DFT results

With strained cells' stresses (r²SCAN+rVV10), we obtain for Cd4TeSe3 (P-43m, cubic) (temperature: 300, carriers: electrons, doping: 18) a longitudinal elastic constant supplied to AMSET of 69 GPa.

With r2SCAN, we obtain for the (11-20) face of Fe4Zn intermetallic (R-3m, rhombohedral) a WF of 4.68 eV.

Calculations on Cu2BeGeSe4 (I-4, tetragonal) (temperature: 600, bands: hse06, carriers: electrons, doping: 19) with perturbation theory (r²SCAN) yield an ε∞ (AMSET input) of 10.4.

Calculations on La3Mo2O10 (P1) with r²SCAN+U yield an average volume per atom of 14.4 Å³/atom.

Calculations on BaZn2O3 (Cmc21) with r2SCAN yield an average volume per atom of 15.0 Å³/atom.

With r²SCAN+rVV10, we obtain for Ba4N2Cl5(110) surface (Immm, orthorhombic) a specific surface energy of 0.39 J m-2.

With r2SCAN, we obtain for HgCrTeO6 (C2/c, monoclinic) a bulk modulus of 67 GPa.

Calculations on BaGa2SiSe6 (P1) with DD-RSH-CAM with spin-orbit coupling yield a computed difference between the lowest direct and fundamental band gaps (E_dir − Eg) in DD-RSH-CAM of 0.22 eV.

Calculations on cubic pyrochlore Ca2Nb2O7 with r2SCAN yield a net magnetic moment μ of 0.00 μB per atom.

With r²SCAN+rVV10, we obtain for CuMgGaTe3 (Cm) a computed direct gap Eg^dir of 0.71 eV.

Calculations on sodium copper oxide (Na3CuO2) (P4_2/mnm, tetragonal) with r2SCAN yield an E_form of -1.24 eV/atom.

Calculations on mercury zinc telluride (Hg2ZnTe3) (Cc, monoclinic) with r²SCAN+rVV10 yield a κL along the highest-κ direction at 300 K (r2SCAN, BTE) of 0.64 W/(m·K).

With Boltzmann equation in r²SCAN, with Ge's mass set to 28.1, we obtain for Li2GeO3 (Cmc2_1, orthorhombic) (temperature: 300, mass of: Ge, mass: 28.1) a share of κ_lat due to interband phonon tunnelling at 300 K (r2SCAN, Boltzmann equation, mass substitution on one element) of 2.98 %, a r2SCAN BTE 4ph share of heat-carrying phonon scattering at T = 300 K with mass substitution on one element of 6.8 %, a phonon mean free path at 50% cumulative lattice thermal conductivity at 300 K (BTE, r2SCAN, one element's mass changed) of 37.5 nm, a BTE-calculated LTC along the a axis at 300 K using r2SCAN with one element assigned a different mass of 10.99 W/(m·K), a phonon thermal conductivity along the b axis at T = 300 K from r²SCAN Boltzmann transport calculations with the mass of one atomic species modified of 13.31 W/(m·K) and a κL along c at 300 K (r2SCAN BTE, mass of one atomic species changed) of 18.00 W/(m·K).

Calculations on ErNiSi3 (Cmmm) with r2SCAN yield a shear modulus of elasticity of 95 GPa and a Young's modulus (Y) of 230 GPa.

Calculations on ZnInAsTe (Pmn2_1, orthorhombic) with r²SCAN+rVV10 yield a shear modulus of elasticity of 26 GPa and a Young's modulus (Y) of 69 GPa.

With rev-vdW-DF2, we obtain for Nd2CF2 (P-3m1, trigonal) an E_form of -2.38 eV/atom.

Calculations on lithium niobite (LiNbO2) with Boltzmann equation in r²SCAN yield a fraction of the phonon thermal conductivity carried by interband tunneling at 300 K (r2SCAN BTE) of 0.77 %, a max/min LTC anisotropy at 300 K (DFT-r2SCAN + BTE) of 5.17, a minimum over directions of the lattice thermal conductivity κl at 300 K from r2SCAN Boltzmann transport of 5.32 W/(m·K), a r2SCAN Boltzmann-equation mean phonon linewidth relative to frequency at 300 K of 1.57 % and an average lattice thermal conductivity at 300 K (r2SCAN) of 20.12 W/(m·K).

With r2SCAN, we obtain for Li4VO4F (Cc, monoclinic) an average volume per atom of 11.1 Å³/atom.

Calculations on calcium zirconium titanium oxide (CaZrTi2O7) (P-1, triclinic) with the Bethe-Salpeter equation (on r²SCAN's bands) yield a BSE binding energy of the lowest singlet exciton of 0.885 eV, an E(S1) − E(T1) of 105.5 meV, an oscillator strength f of the lowest-energy bright exciton, maximized over light polarization of 0.86 per nm³, a total oscillator strength f_tot of the first bright exciton of 0.29 per nm³, an energy of the first non-dark singlet exciton relative to the lowest singlet of 1 meV and a splitting between the lowest singlet and the lowest bright exciton of 1 meV.

Calculations on cristobalite-type BAsO4 with G0W0@r²SCAN, before the exciton yield a computed QP gap Eg (G₀W₀, no e–h interaction) of 8.26 eV.

With time-dependent r²SCAN, we obtain for gallium aluminum phosphide (Ga3AlP4) (P-43m, cubic) an energy of the dominant peak in the electron energy-loss spectrum from time-dependent DFT of 16.6 eV.

Calculations on indium titanium nitride (InTi3N2) (P6_3/mmc, hexagonal) with isotropic Eliashberg theory in PBEsol yield a Tc (isotropic Migdal–Eliashberg) of 3.3 K.

Calculations on the (100) face of Li6In3Sn intermetallic (P2_1/m, monoclinic) with r2SCAN yield a WF of 3.10 eV.

Calculations on Mn (Im-3m) with r2SCAN yield a volumetric mass density of 6.11 g/cm³, a ΔE vs. competing phases of 0 meV/atom, an E_coh of 3.23 eV/atom and a density of states at the Fermi level of 0.71 per eV per atom. Experiment gives it a density of 6.28 g/cm³ (δ). Experiment gives Mn (I-43m) a cohesive energy of 280.7 kJ/mol (298 K).

Calculations on yttrium platinum silicide (YPtSi) (Pnma, orthorhombic) with r2SCAN yield a net magnetic moment μ of 0.00 μB per atom.

Calculations on calcium gallium oxide (CaGa4O7) (C2/c, monoclinic) (temperature: 300, mass of: Ca, mass: 87.6) with Boltzmann equation in r²SCAN, with Ca's mass set to 87.6 yield a Tr(κph)/3 at T = 300 K from the phonon Boltzmann equation at the r2SCAN level, with one atomic species assigned a different mass of 6.39 W/(m·K), a largest eigenvalue of κ_lat (r2SCAN, phonon BTE, T = 300 K, one element's mass altered) of 8.28 W/(m·K), a r2SCAN BTE phonon thermal conductivity κph in the direction of poorest heat conduction at 300 K, with one element assigned a different mass of 5.34 W/(m·K), a κL,max/κL,min at 300 K (r²SCAN, BTE, mass of one element modified) of 1.55, a r2SCAN BTE isotope-pure κph at T = 300 K, averaged over directions, with one element assigned a different mass of 6.43 W/(m·K) and an average phonon linewidth-to-frequency ratio at 300 K from the r2SCAN Boltzmann transport equation with the mass of one element modified of 1.30 %.

With r2SCAN, we obtain for cadmium beryllium sulfide (CdBeS2) (Pna2_1, orthorhombic) a net magnetic moment μ of 0.00 μB per atom.

Calculations on the (101) face of strontium calcium titanium oxide (SrCaTi2O6) (Cmcm, orthorhombic) with r2SCAN yield a VBM depth below vacuum of 6.59 eV.

Calculations on rubidium indium molybdenum oxide (RbInMo2O8) (P-3m1, trigonal) with DD-r²SCANH with spin-orbit coupling yield an energy by which the lowest direct gap exceeds the band gap with the DD-r2SCANH functional of 0.00 eV.

With r²SCAN, harmonic, we obtain for scandium zirconium nitride (Sc2ZrN3) (Immm, orthorhombic) a lowest optical phonon frequency ω_opt(Γ) in r2SCAN (< 0 if imaginary) of 211 cm^-1, a highest Γ-point phonon frequency without LO-TO splitting (r2SCAN) of 557 cm^-1, a DFT (r2SCAN) frequency of the lowest-lying period-doubling lattice mode (imaginary taken as negative) of 132 cm^-1, a largest imaginary phonon frequency (r2SCAN, given as negative, 0 if none) of 0 cm^-1, a maximum phonon energy ħω_max (r²SCAN) of 616 cm^-1 and an average phonon frequency (r2SCAN) of 372 cm^-1.

With r²SCAN+U, we obtain for Ni2GeO4 (Pnma, orthorhombic) a maximum on-site magnetic moment of 1.71 μ_B, a μ0M of 0.00 T and an energy by which FM order is favored over the best competing order of -10 meV per magnetic atom. Experiment gives Ni2GeO4 (cubic, Fd-3m) an ordered moment of 2.2 μB (for Ni, 4.2 K).

With r2SCAN, we obtain for NdBiO2Cl2 (P4mm, tetragonal) an a-axis lattice thermal conductivity at 300 K (r2SCAN, phonon BTE) of 4.53 W/(m·K), a b-axis lattice thermal conductivity at 300 K from the Boltzmann transport equation with r2SCAN of 4.53 W/(m·K), a lattice thermal conductivity along the c axis at 300 K (BTE, r2SCAN) of 1.17 W/(m·K), a mean free path above which phonons carry half of the heat at 300 K (Boltzmann transport, r²SCAN) of 9.5 nm, an isotropic average of the lattice thermal conductivity tensor at 300 K without isotopic disorder (phonon Boltzmann equation, r2SCAN meta-GGA) of 3.45 W/(m·K) and a four-phonon contribution to the total scattering rate of heat-carrying phonons at 300 K (r2SCAN) of 7.7 %.